crystal; system; method; remark; result
In filling a single Rh vacancy 0.8 Å beneath the MnP-type RhSi(011) surface with Si termination; lattice parameters b < a < c, In moves off the lattice site on relaxation; r²SCAN+rVV10 on rescaled rev-vdW-DF2 geometries; the same calculation in rev-vdW-DF2 missed its lab check on pure metals; ΔE_sub (In from InH₃(g) − 3/2 H₂(g), Rh to Rh(s)) -0.45 eV
Ni-doped Al(111) (one substitutional Ni in the topmost layer); -; rev-vdW-DF2; this method missed its lab check on pure metals; "substitutional incorporation energy of Ni from its ferromagnetic elemental solid, with the displaced Al placed in solid Al -0.54 eV; segregation energy E_seg with respect to the same type of site at a depth of 4.7 Å (negative if this site is favoured) 0.17 eV"